Simulation summary

Cs2SiF6 [Fm-3m, no. 225] | TPSS | theoretical electronic band gap: 7.82 eV